First-principles data

AgAsCu2Te4 (space group I-42m) by HSE -> computed smallest direct band-gap energy E_g,dir 0.12 eV, computed electronic band gap E_g with SOC included 0.00 eV
C32H28CuN4O8 (space group P-1) by r²SCAN+rVV10 -> computed smallest direct band-gap energy E_g,dir 1.71 eV
cesium copper iodide Cs2CuI8 (space group P-1) by HSE -> computed smallest direct band-gap energy E_g,dir 1.27 eV
AsCl2Hg2 (space group C2/m) by HSE -> computed smallest direct band-gap energy E_g,dir 2.54 eV, computed electronic band gap E_g with SOC included 2.28 eV, computed min. direct gap (incl. SOC) 2.57 eV
CaNiP2O7 (space group P-1) by HSE -> computed smallest direct band-gap energy E_g,dir 5.70 eV
C6H8CdClO3P (space group C2/c) by r²SCAN+rVV10 -> computed smallest direct band-gap energy E_g,dir 4.09 eV
KO24P6RbTi4 (space group R-3) by HSE -> computed smallest direct band-gap energy E_g,dir 4.51 eV, computed electronic band gap E_g with SOC included 4.49 eV
Cs4H2BrF (space group Imma) by HSE -> computed smallest direct band-gap energy E_g,dir 4.16 eV, computed electronic band gap E_g with SOC included 4.08 eV